An O atom (bonded to 1 In, 1 Ga and 2 Zn; 2.99 Å from the defect) at an O vacancy holding two H (charge +2; as one H on metal and a hydroxyl; the missing O was bonded to 3 In and 1 Zn; nearest metals Zn at 1.7 Å, In at 2.2 Å, In at 2.3 Å, In at 2.5 Å and Zn at 3.0 Å) in a-InGaZnO₄ was studied in r²SCAN (remark: such values missed their lab check; a learned potential made the glass), where its ¹⁷O quadrupole coupling C_Q (eQV_zz/h) equals 3.94 MHz and its η_Q equals 0.31.